DFT results

At the transition-state theory on ωB97M-V//r2SCAN+rVV10 level, the reaction O-H* + Ru(EtCp)2 → O-Ru(EtCp)* + EtCpH (Ru(EtCp)2 = bis(ethylcyclopentadienyl)ruthenium) at a full inhibitor layer of methanesulfonic acid (bound by MeSO3H + OH* → CH3SO3* + H2O; 0.7 per nm²) on methylated a-SiO2 (SiOCH model) with 2.8 Si-CH3 and 1.4 OH per nm² (1.45 nm² cell, gas at 10 Pa) (remark: not checked against measurements; one patch of a glass that a learned potential made; the slab may have a lower form; with estimated vibrations) shows a Arrhenius activation energy of the reaction from the adsorbed state (250 °C) of 2.64 eV, a log10 of the rate constant of the reaction from the adsorbed state in s⁻¹ (250 °C) of -12.3, a log10 of the reverse rate constant in s⁻¹ (250 °C) of 6.4, a Arrhenius activation energy of desorption of the gaseous product (250 °C) of 1.14 eV, a log10 of the rate constant of desorption of the gaseous product in s⁻¹ (250 °C) of 8.3 and a log10 of the reaction probability per collision (250 °C) of -24.3.